DFT results

Calculations on the reactant complex of the gas-phase ligand exchange Hf(N(CH3)2)4 + SiH2I2 → Hf(N(CH3)2)3I + SiH2IN(CH3)2 (singlet) with ωB97X-D3(BJ) yield a hafnium–nitrogen distance for the bond that the reaction cleaves of 2.26 Å, a Mayer bond order of the reaction's scissile Hf–N bond of 0.52, a silicon–iodine distance for the bond that the reaction cleaves of 2.59 Å, a Mayer bond order of the reaction's scissile Si–I bond of 0.92, a Hf–I separation for the bond created by the reaction of 4.78 Å and a hafnium-iodine bond order from Mayer analysis for the bond that the reaction forms of 0.03.
Calculations on the transition state of the gas-phase ligand exchange Hf(N(CH3)2)4 + BCl3 → Hf(N(CH3)2)3Cl + BCl2N(CH3)2 (elementary reaction 2 of 2 in the spin-singlet route) with ωB97X-D3(BJ) yield a hafnium–nitrogen distance for the bond that the reaction cleaves of 2.53 Å, a Mayer bond order of the reaction's scissile Hf–N bond of 0.23, a boron–chlorine distance for the bond that the reaction cleaves of 2.58 Å, a Mayer bond order of the reaction's scissile B–Cl bond of 0.23, a Hf–Cl separation for the bond created by the reaction of 2.49 Å and a hafnium-chlorine bond order from Mayer analysis for the bond that the reaction forms of 0.76.